Computed values

crystal; system; method; remark; energy relative to 0.5 perovskite SrTiO3 + 0.5 perovskite BaTiO3 [meV per formula unit]
a (110) superlattice of perovskite SrTiO3 and BaTiO3; 1 and 1 cation planes in turn, stress-free; HSE06 on r²SCAN+rVV10 geometries; not checked against measurements; 31.4